First-principles data

CoCN₂ (space group P6₃/mmc, #194) | MACE-MPA-0 (machine-learned potential) | volume per atom: 9.2 Å³/atom